Calculated properties

Q: What does PBEsol give for HfZr3Zn2 (P4mm) (remark: without LO-TO splitting)?
A: The top optical phonon is 190 cm⁻¹.